Computed values

1. ZnAu2Pt (P4/mmm): r2SCAN unit-cell parameter a 3.962 angstrom, lattice parameter c 4.049 angstrom
2. Mg2AuAg (Fm-3m): r2SCAN unit-cell parameter a 6.557 angstrom
3. NiBa3O5 (I4/mcm): r2SCAN unit-cell parameter a 7.270 angstrom, lattice parameter c 11.59 angstrom
4. antiperovskite Sr3NBi, substitutional arsenic on the nitrogen site (AsN), site fraction 1/7: r2SCAN unit-cell parameter a 5.310 angstrom, mean dopant–neighbour distance over the 6 closest atoms 2.880 angstrom, volume change per atom 5.065 %
5. Sc3MgS (Pm-3m), substitutional manganese on the magnesium site (MnMg), site fraction 1/8: PBEsol unit-cell parameter a 4.807 angstrom, mean dopant–neighbour distance over the 12 closest atoms 3.274 angstrom, volume change per atom -1.222 %
6. Zn5MgTe6 (P3m1), substitutional gold on the zinc site (AuZn) (site 2 of 5), site fraction 1/15: r2SCAN unit-cell parameter a 4.349 angstrom, lattice parameter c 21.58 angstrom, mean dopant–neighbour distance over the 4 closest atoms 2.726 angstrom, volume change per atom 0.149 %
7. Al3Pt2La2Mg (Cm): r2SCAN unit-cell parameter a 11.13 angstrom, b 4.283 angstrom, lattice parameter c 7.322 angstrom, ρ_calc 7.358 g/cm³, nearest-neighbor distance averaged over all atoms 2.700 angstrom, cell angle beta (conventional cell) 90.27 °
8. ZnPd14Sc (P4/mmm), substitutional gold on the palladium site (AuPd) (site 2 of 5), 3.57% Au-doped: r2SCAN unit-cell parameter a 5.554 angstrom, lattice parameter c 7.834 angstrom, mean dopant–neighbour distance over the 12 closest atoms 2.798 angstrom, volume change per atom 0.632 %
9. Hg2OCl (P-1), substitutional nitrogen on the oxygen site (NO), site fraction 1/8: r2SCAN unit-cell parameter a 5.966 angstrom, b 6.791 angstrom, lattice parameter c 9.627 angstrom, volume change per atom 1.026 %
10. Ag2MgSiTe4 (I-42m), substitutional zinc on the silver site (ZnAg), site fraction 1/8: r2SCAN unit-cell parameter a 6.339 angstrom, lattice parameter c 12.46 angstrom, mean dopant–neighbour distance over the 4 closest atoms 2.676 angstrom, volume change per atom 0.020 %
11. InKP (C2/m): r2SCAN unit-cell parameter a 10.96 angstrom, b 4.229 angstrom, lattice parameter c 7.689 angstrom
12. Ga5PSb4 (I-4), substitutional silicon on the gallium site (SiGa) (next to 4 Sb), site fraction 1/20: r2SCAN unit-cell parameter a 9.487 angstrom, lattice parameter c 6.009 angstrom, mean dopant–neighbour distance over the 4 closest atoms 2.614 angstrom, volume change per atom 0.847 %